Computed values

LiMn3Ge2Te6 (C2/m), (001) facet
functional: r2SCAN
E_surf: 0.31 J m⁻²

α-stannous sulfide, (011) facet
functional: r2SCAN+rVV10
E_surf: 0.41 J m⁻²

ScIr2In (Fm-3m), (100) facet
functional: r2SCAN
E_surf: 2.16 J m⁻²

Mg4AuGaSi (P4/mmm), (112) surface
functional: r2SCAN
E_surf: 0.78 J m⁻²

Cu3TaTe4 (I-4c2), (001) surface
functional: r2SCAN
E_surf: 0.05 J m⁻²

ZrNi2BeBC (I4mm), (110) facet, NM calculation
functional: r2SCAN
E_surf: 2.05 J m⁻²

SrLa2O4 (Fd-3m), (100) facet
functional: r2SCAN
E_surf: 0.83 J m⁻²

MgFe2PdO6 (R3), (11-20) facet
functional: r2SCAN+U
remark: may be polar
E_surf: 1.62 J m⁻²

ReRuB4 (P-6m2), (10-11) facet
functional: r2SCAN
E_surf: 3.31 J m⁻²

W2Si3O12 (Pbcn), (111) facet
functional: r2SCAN
E_surf: 1.50 J m⁻²

Cs2OTe2 (Cc), (001) facet
functional: r2SCAN+rVV10
remark: may be polar
E_surf: 0.27 J m⁻²

NaGa3(N3)N3 (Pmn21), (010) facet
functional: r2SCAN
E_surf: 0.15 J m⁻²

NaAl4W3Re4O27 (Pc), (210) facet
functional: r2SCAN
E_surf: 1.15 J m⁻²

Zr2Al5Si (C2/m), (100) facet
functional: r2SCAN
E_surf: 1.74 J m⁻²

CsGe2Br5 (P1), (101) facet
functional: r2SCAN+rVV10
E_surf: 0.19 J m⁻²

Zn8TeSe7 (F-43m), (110) surface
functional: r2SCAN
E_surf: 0.39 J m⁻²

1T-moly disulfide, (10-10) facet
functional: r2SCAN+rVV10
remark: perhaps lowered by a distortion
E_surf: 0.30 J m⁻²

potassium iodate (R3c), (0001) facet
functional: r2SCAN
remark: may be polar
E_surf: 0.47 J m⁻²

Ti3AlN (Cmcm), (131) surface
functional: r2SCAN
E_surf: 2.34 J m⁻²

tungstia (I-42d), (114) facet
functional: r2SCAN+U
E_surf: 0.71 J m⁻²

ordered Ge0.5Si0.5B19As19 (P1), (-1101) facet
functional: r2SCAN
E_surf: 1.64 J m⁻²

NbBe2C2 (P-3m1), (01-11) facet
functional: r2SCAN
E_surf: 1.62 J m⁻²

MoBeSi (Fdd2), (111) facet
functional: PBEsol
E_surf: 2.25 J m⁻²

palladium(II) diphosphate (C2/c), (111) facet
functional: r2SCAN
remark: may be polar
E_surf: 0.81 J m⁻²

Ta6PtAl (Pm-3), (321) facet
functional: r2SCAN
E_surf: 2.67 J m⁻²

BiNi2Te3 (P-3m1), (10-12) facet, NM calculation
functional: r2SCAN+rVV10
E_surf: 0.50 J m⁻²

LiLa2Mg16 (R3m), (0001) facet
functional: r2SCAN
E_surf: 0.79 J m⁻²

RuOsIr4Zn2Ga4Ge4 (Pnn2), (103) facet
functional: r2SCAN
E_surf: 1.58 J m⁻²

BeGeP2 (Pmma), (103) facet
functional: r2SCAN
E_surf: 0.83 J m⁻²

La3MgSb5 (P63/mcm), (11-22) facet
functional: r2SCAN
E_surf: 0.59 J m⁻²

Ti4SiC3 (P63/mmc), (10-13) facet
functional: r2SCAN
E_surf: 2.83 J m⁻²

CaLaAgS3 (Pnma), (012) facet
functional: r2SCAN
E_surf: 0.71 J m⁻²